First-principles data

Compound	Space group	System	Functional	Result
monoclinic ordered ZnS₀.₂₅Se₀.₇₅	No. 8	-	HSE06	calculated minimum direct energy gap 2.857 eV
trigonal Bi₅SbTe₆	No. 156	-	GFN1-xTB (tight binding)	C44 33.68 GPa; Poisson's ratio from the Hill-averaged bulk and shear moduli 0.348
rhombohedral AlGaO₃ (aluminum gallium oxide)	No. 161	ε_biax = +1% in the (11-20) plane	PBEsol	V/N 9.2 Å³ per atom
tetragonal ordered Mg₀.₆Cd₀.₄O	No. 139	-	PBE	effective mass of electrons 0.23 mₑ